DFT results

## strontium magnesium sulfide (Sr₂MgS₃) [P3̄m1, #164]
HSE06 results
calculated smallest direct gap: 4.103 eV

## Rb2CdZnAs2 [P-6m2]
HSE06 results
calculated smallest direct gap: 0.343 eV
hole mass (harmonic mean over directions): 0.119 m_e